First-principles data

formula	space group	theory	result	experimental value
orthorhombic LiCrHfS₄	Imma, no. 74	r2SCAN	crystal density 4.43 g/cm3; E_hull (compound itself excluded from the hull) 3 meV per atom; cohesive energy 4.83 eV/atom	-
orthorhombic AgAuSc₂O₄	Pbcm, no. 57	r2SCAN+rVV10	crystal density 6.98 g/cm3; E_hull (compound itself excluded from the hull) 10 meV per atom; cohesive energy 5.86 eV/atom	-
tetragonal W₇Re₂	I4/mmm, no. 139	r2SCAN	crystal density 19.54 g/cm3; cohesive energy 7.84 eV/atom; D(E_F) 0.649 per eV per atom	-
Cu6MnHfSb6F42	R-3	r2SCAN	crystal density 4.18 g/cm3; E_hull (compound itself excluded from the hull) 65 meV per atom; cohesive energy 3.90 eV/atom	-
Sr3Bi2Se6	R-3m	r2SCAN+rVV10	crystal density 5.84 g/cm3; E_hull (compound itself excluded from the hull) 31 meV per atom; cohesive energy 3.93 eV/atom	-
rhombohedral Y₆Hf₅N₉	R-3m, no. 166	r2SCAN	crystal density 8.88 g/cm3; E_hull (compound itself excluded from the hull) 33 meV per atom; cohesive energy 6.74 eV/atom; D(E_F) 0.26 per eV per atom	-
monoclinic Hf₉Hg₅C₈	C2/m, no. 12	r2SCAN	crystal density 12.88 g/cm3; E_hull (compound itself excluded from the hull) 14 meV per atom; cohesive energy 6.29 eV/atom; D(E_F) 0.28 per eV per atom	-
trigonal RbCaAu₂As₂	P-3m1, no. 164	r2SCAN	crystal density 7.07 g/cm3; E_hull (compound itself excluded from the hull) 19 meV per atom; cohesive energy 3.31 eV/atom; D(E_F) 0.27 per eV per atom	-
cubic Ga₃₂As₃₁	P-43m, no. 215	r2SCAN+rVV10	crystal density 5.31 g/cm3; E_hull (compound itself excluded from the hull) 47 meV per atom; cohesive energy 3.43 eV/atom; D(E_F) 0.12 per eV per atom	-
Mg3ZnS4	P-43m	r2SCAN	crystal density 2.53 g/cm3; E_hull (compound itself excluded from the hull) 35 meV per atom; cohesive energy 3.77 eV/atom	-
orthorhombic BaHo₂Te₄	Pnma, no. 62	r2SCAN+rVV10	crystal density 6.66 g/cm3; E_hull (compound itself excluded from the hull) -41 meV per atom	-
monoclinic CoRuP₂	P2₁, no. 4	r2SCAN	crystal density 7.37 g/cm3; E_hull (compound itself excluded from the hull) 1 meV per atom; cohesive energy 5.04 eV/atom; D(E_F) 0.20 per eV per atom	-
tetragonal CaPt₃P	P4/nmm, no. 129	PBEsol	crystal density 12.62 g/cm3; E_hull (compound itself excluded from the hull) -45 meV per atom; D(E_F) 0.46 per eV per atom	-
hexagonal MgHfS₂	P6₃/mmc, no. 194	r2SCAN	crystal density 6.46 g/cm3; E_hull (compound itself excluded from the hull) 150 meV per atom; cohesive energy 5.03 eV/atom	-
tetragonal Cs₂MgCl₄	I4/mmm, no. 139	r2SCAN	crystal density 3.25 g/cm3; E_hull (compound itself excluded from the hull) -4 meV per atom; cohesive energy 3.46 eV/atom	-
trigonal barium metatantalate (BaTa₂O₆)	P-31m, no. 162	r2SCAN	crystal density 7.02 g/cm3; E_hull (compound itself excluded from the hull) 17 meV per atom; cohesive energy 7.15 eV/atom	BaTa2O6 (hexagonal, P6/mmm): density = 7.65 g/cm³ (experimental density)
graphane (CH)	P-3m1, no. 164	r2SCAN	crystal density 1.59 g/cm3; cohesive energy 5.09 eV/atom	-
hexagonal Ir₂InB	P-62m, no. 189	r2SCAN	crystal density 14.10 g/cm3; E_hull (compound itself excluded from the hull) 6 meV per atom; cohesive energy 5.97 eV/atom; D(E_F) 0.25 per eV per atom	-
orthorhombic Sb₂TeSe₂	Pnma, no. 62	r2SCAN+rVV10	crystal density 5.99 g/cm3; E_hull (compound itself excluded from the hull) 23 meV per atom; cohesive energy 2.92 eV/atom	-
monoclinic NaLaSe₂	C2/m, no. 12	r2SCAN+rVV10	crystal density 4.76 g/cm3; E_hull (compound itself excluded from the hull) 38 meV per atom; cohesive energy 4.67 eV/atom	-
triclinic Nd₈Y₄Mg₄O₂₀BrCl₃	P1, no. 1	r2SCAN+rVV10	crystal density 5.93 g/cm3; E_hull (compound itself excluded from the hull) 72 meV per atom	-
hexagonal Hf₃B₅Bi	P-6m2, no. 187	PBEsol	crystal density 11.62 g/cm3; E_hull (compound itself excluded from the hull) 27 meV per atom; D(E_F) 0.15 per eV per atom	-
cubic Co₉Se₆S₂	Fm-3m, no. 225	r2SCAN	crystal density 6.67 g/cm3; E_hull (compound itself excluded from the hull) 80 meV per atom; cohesive energy 4.00 eV/atom; D(E_F) 0.39 per eV per atom	-
ε-tantalum mononitride	P-62m, no. 189	r2SCAN	crystal density 14.25 g/cm3; E_hull (compound itself excluded from the hull) -106 meV per atom; cohesive energy 7.69 eV/atom; D(E_F) 0.08 per eV per atom	density = 13.8 g/cm³ (ε, hexagonal), cohesive energy = 7.8 eV per atom (hexagonal, atomization enthalpy at 298 K, thermochemical cycle)
trigonal Cs₂Sc₂Te₃S	P3m1, no. 156	r2SCAN+rVV10	crystal density 4.89 g/cm3; E_hull (compound itself excluded from the hull) 43 meV per atom; cohesive energy 4.14 eV/atom	-
trigonal Ba₆BiAl(BO₃)₆	P-3m1, no. 164	r2SCAN+rVV10	crystal density 5.52 g/cm3; E_hull (compound itself excluded from the hull) 53 meV per atom; cohesive energy 6.30 eV/atom	-
monoclinic AgRhP₂O₇	P2₁/c, no. 14	r2SCAN+D4	crystal density 4.99 g/cm3; E_hull (compound itself excluded from the hull) -28 meV per atom	-
orthorhombic GaAl₃O₆	Imm2, no. 44	HSE06	crystal density 4.27 g/cm3; E_hull (compound itself excluded from the hull) 66 meV per atom	-
Ba2Pd3	Cmce	r2SCAN	crystal density 7.75 g/cm3; E_hull (compound itself excluded from the hull) -2 meV per atom; cohesive energy 3.90 eV/atom; D(E_F) 0.22 per eV per atom	-
orthorhombic GaAlN₂	Pna2₁, no. 33	r2SCAN	crystal density 4.76 g/cm3; E_hull (compound itself excluded from the hull) 2 meV per atom; cohesive energy 5.14 eV/atom	-
monoclinic Rh₅Bi₈	P2/m, no. 10	r2SCAN+rVV10	crystal density 11.73 g/cm3; E_hull (compound itself excluded from the hull) 35 meV per atom; cohesive energy 4.00 eV/atom; D(E_F) 0.42 per eV per atom	-
orthorhombic LiEuAs	Pnma, no. 62	r2SCAN	crystal density 5.91 g/cm3; E_hull (compound itself excluded from the hull) -49 meV per atom; cohesive energy 3.42 eV/atom; D(E_F) 0.13 per eV per atom	-